Calculated properties

Pu$_2$Ni in P-62m
functional: GGA-PBEsol
remark: not the ground state
density of states N(E) averaged over approximately E$_F$ ± 0.2 eV: 3.807 states/eV per atom
spin polarisation near the Fermi level: 74.75 %
maximum atom-resolved spin moment: 4.946 Bohr magnetons

RhBiSe in P2$_1$3, +3% (111) biaxial strain
functional: SevenNet-l3i5 (machine-learned potential)
atomic volume: 22.3 Å^3/atom